Mo on Al's site in a stack of amorphous Al2O3 between Mo(110) electrodes, 2.3 Å from the electrode's outermost atomic layer at interface 1, bonded to 4 O, 8.9×10¹³ cm⁻² / DFT-r2SCAN (remark: one site in one model; the defect moves or rebonds away from this site; includes another atom's leaving its site; includes a wider rearrangement of the stack; not checked against measurements) / formation energy at the electrode's Fermi level (against bcc Mo and fcc Al): 2.61 eV
clean Co(0001), surface Co atom (bonded to 9 Co, and to Mo of the adsorbate; 0.1 Å below the adsorbate-free surface's top heavy atom) beside reacted MoOCl4 (split into Cl2MoO (on Co) and 2 × Cl (on Co)), adsorbed at a surface density of 1.19 × 10¹⁴ per cm² / r2SCAN ΔSCF on r2SCAN+rVV10 geometries (remark: its lab check passed, but had no case like this; its calibration, in a metal, may not carry over; other products may be lower; about the mean of a spin-split line) / E_B(Co 2p3/2) (E_F = 0, calibrated to one experimental line): 778.74 eV
N dangling bond (backed by three Ga) near the interface of Si3N4 on the polar faces of Al0.25Ga0.75N, 0.9 Å into the Al0.25Ga0.75N from interface 2, the N face, (000-1), of Al0.25Ga0.75N against Si3N4, total charge 0, reaction: N-H + H′2 → N-H′ + HH′ / RPBE (remark: one path at one site in one model; an end point may not be fully relaxed; the path dips below its end; not checked against measurements) / ΔE = E_final − E_initial: 0.00 eV
amorphous gallium zinc oxide with an atomic Ga:Zn ratio of 1:1, O atom (of a hydroxyl; neighbours Ga at 1.90 Å (which has 3 O), Zn at 1.96 Å (4 O); H at 1.008 Å; 1.01 Å from the defect) at interstitial H (charge -1; as a hydroxyl; nearest metals Ga at 2.2 Å, Ga at 2.4 Å, Zn at 2.4 Å, Zn at 2.6 Å and Zn at 2.7 Å) / LAK on r2SCAN geometries (remark: such values missed their lab check; a learned potential made the glass; metals trap two of the electrons, and in HSE06 such forms are almost never as stable as charge +1; includes a lasting rearrangement of the glass) / ¹⁷O quadrupolar coupling constant C_Q: 4.43 MHz / EFG asymmetry parameter η: 0.51
gaseous TaHF2, name: difluorohydridotantalum / B2GP-PLYP-D3(BJ)//ωB97X-D3(BJ) (remark: not checked against measurements) / vertical electron detachment energy of the anion: 0.90 eV
reaction Mo((CH3)3CNH)(NH)* → Mo((CH3)3CNH)N* + H* on Mo/N-terminated β-Mo2N(001) / harmonic transition-state theory on r2SCAN+rVV10//rev-vdW-DF2 (remark: the same calculation in rev-vdW-DF2 missed its lab check on barriers) / log10(k_f/s⁻¹) at 200 °C: 1.0 / log10(k_f/s⁻¹) at 300 °C: 3.1 / log10(k_f/s⁻¹) at 400 °C: 4.6 / log₁₀(k_−1/s⁻¹), reverse step, per site with θ = 1 for each reacting adsorbate, T = 300 °C: 3.6
Ru(0001)-p(2×2)-O (θ = 1/4, hcp sites), adsorbed product of the step N2H4 → NHNH2* + H* (N2H4 dissociates at a bond to H), adsorbed at a surface density of 0.99 × 10¹⁴ per cm² / r2SCAN on r2SCAN+rVV10 geometries (remark: the product may have lower forms) / electron work function (EWF) with adsorbate: 4.19 eV
Ti5Si3 (P63/mcm, hexagonal), single Ti self-diffusion hop by the vacancy mechanism, Ti(6g) → equivalent site, jump length 3.22 Å, fractional displacement (-0.25, 0.25, 0) / DFT-r2SCAN (remark: not checked against measurements; not relaxed in its magnetic state) / forward hop barrier: 2.07 eV
clean (001) face of HfO2 in the monoclinic phase, C atom (in C2H5S; bonded to 2 H, C and S) of reacted EtSH (split into C2H5S (on Hf) and H (on O)), adsorbed at a surface density of 0.95 × 10¹⁴ per cm² / HSE06 ΔSCF on r2SCAN+rVV10 geometries (remark: not checked against measurements; the surface is metastable, as it has a lower form; other products may be lower) / core-level C 1s binding-energy shift (relative to C bonded to 2 H, C and S in gaseous EtSH): -1.11 eV
Si(110) with a single hydrogen atom chemisorbed on each first-layer silicon atom, etch step (*Si)(*SiH)SiCl2 + HCl(g) → (*Si)SiCl3 + *SiH2 (HCl breaking the Si-Si chain bond; once the site has reacted with 1 HCl), lateral cell size: 1.25 nm² / r2SCAN+rVV10 (remark: this method missed its lab check on barriers) / activation energy from the adsorbed state: 1.58 eV / ΔE‡ measured from the separated reactants: 1.39 eV / energy barrier for the reverse reaction: 1.01 eV
wurtzite Al0.67Sc0.33N doped with Mg on 6.25% of cation sites and charge-compensated by vacancies on 2.08% of the N sites, single-domain, fully relaxed Al29Sc16Mg3N47 supercell, one special quasi-random structure / r2SCAN+rVV10 (remark: not checked against measurements) / second-order elastic constant C11: 285 GPa / second-order elastic constant C12: 142 GPa / second-order elastic constant C13: 125 GPa / second-order elastic constant C33: 181 GPa / second-order elastic constant C44: 94 GPa
splitting of Ge(OH)3-OH at its Ge-O bond by HCl with water as the solvent, associative mechanism, 3 additional explicit waters, preformed etchant complex at 1 mol/L / ωB97M-V/SMD//B3LYP-D4 (remark: this method missed its lab check) / electronic energy of the reactant complex relative to the isolated reactants: -50.3 kJ mol⁻¹ / electronic energy of the first transition state (Ge-Cl bond formation) relative to the separated reactants: -40.8 kJ mol⁻¹ / electronic energy of adduct IM1 with respect to the separated reactants: -45.3 kJ mol⁻¹ / TS2 electronic energy (H transfer, vs. free reactants): -43.8 kJ mol⁻¹ / E_elec rel. to isolated reactants (2nd intermediate, adduct): -51.9 kJ mol⁻¹ / ΔE(TS3, Ge–O cleavage) relative to isolated reactants: -35.5 kJ mol⁻¹